First-principles data

1. LaCo2Al9 (I41/amd), (210) surface, no spin: r²SCAN work function 4.14 eV
2. K6Bi2O(112) (Amm2): r2SCAN+rVV10 surface energy 0.32 J/m²
3. Ti3C2Bi (P6_3/mmc): r²SCAN formation energy -0.73 eV per atom
4. RbSbO2 (C2/c): r2SCAN+rVV10 calculated least direct gap 2.44 eV
5. Cs7Ca2H11(110) (C2/m): r2SCAN+rVV10 surface energy 0.24 J/m²
6. CsCl-type RhIn: GGA-PBEsol formation energy -0.43 eV per atom
7. ZrCoGe(210) (Pnma): r²SCAN surface energy 1.88 J/m²
8. ZnHfTe (P4/nmm): r2SCAN+rVV10 formation energy -0.37 eV per atom